Computed values

## trigonal Mg₂CdP₂ (space group P3m1)
MN15 results
calculated direct band gap: 3.139 eV

## monoclinic LiScI₄ (space group P2/m)
HSE06+D3 results
calculated direct band gap: 2.614 eV